{"compound": "Sb2TeO6", "space_group": "Cmce", "method": "TASK", "harmonic mean of the directional hole effective masses [mₑ]": 1.700, "optical transition energy (median) [eV]": 7.932}